Computed values

Calculations on substitutional W on the Ti site (WTi) (site 3 of 3) in Ti$_{5}$B$_{6}$ [Cmmm] (sublattice concentration 1/20) with r²SCAN yield a lattice parameter a of 3.036 angstrom, a b lattice parameter of 22.18 angstrom, a unit-cell edge length c of 3.255 angstrom, a mean distance between the dopant and its 7 nearest neighbours of 2.363 angstrom and a ΔV/V (per-atom volumes) of -0.444 %. With HSE, we obtain for the CaZrP(100) surface [P4/nmm] (6.2 Å thick film) a work function φ of 3.5 eV.